BaRu2P2 (I4/mmm); optB86b-vdW; calculated band gap: 0.00 eV
Ca$_2$MgNi$_3$N$_3$ (P4$_2$/mmc); DFT (PBEsol); calculated band gap: 0.00 eV